Computed values

Cu2In2S3Te [C2], +3.6% shear strain between [100] and [010] by DFT-r2SCAN → ΔE vs. the undeformed cell 3.359 meV atom⁻¹, shear stress τ 1.284 GPa
Ba2CdTeO6 [R-3], +2.4% (0001) biaxial strain by DFT-PBEsol → ΔE vs. the undeformed cell 10.22 meV atom⁻¹, mean in-plane stress (negative in compression) 4.628 GPa
wurtzite InAs [P63mc], +1.6% uniaxial deformation along [0001], cell otherwise fixed by DFT-PBEsol → ΔE vs. the undeformed cell 2.390 meV atom⁻¹, σ_uniaxial (tensile > 0) 1.679 GPa
Y2ZrScP2 [Immm], -1.6% biaxial strain in the (001) plane by PET-OMAD-S (machine-learned potential) → ΔE vs. the undeformed cell 5.573 meV atom⁻¹, mean in-plane stress (negative in compression) -2.871 GPa
chalcopyrite ZnSnAs2 [I-42d], -1.6% uniaxial strain along [001] by PET-OMat-S+D3(BJ) (machine-learned potential) → ΔE vs. the undeformed cell 0.947 meV atom⁻¹, σ_uniaxial (tensile > 0) -0.746 GPa
4H-SnS2 [P63mc], under +2.25% shear between [1-100] and [11-20] by optB88-vdW → ΔE vs. the undeformed cell 1.592 meV atom⁻¹, shear stress τ 0.961 GPa
Cu [Fm-3m], +1.5% (110) biaxial strain, out-of-plane dimension fixed by GFN1-xTB (tight binding) → ΔE vs. the undeformed cell 3.039 meV atom⁻¹, mean in-plane stress (negative in compression) 2.149 GPa
ordered Mg0.25Zn0.75O [P3m1], uniaxially strained by +0.75% along [0001] by CHGNet 0.3.0 (machine-learned potential) → ΔE vs. the undeformed cell 0.209 meV atom⁻¹, σ_uniaxial (tensile > 0) 0.738 GPa